LDA (VWN) gives InAlSb2 (P-4m2) a calculated Eg of 0.3 eV.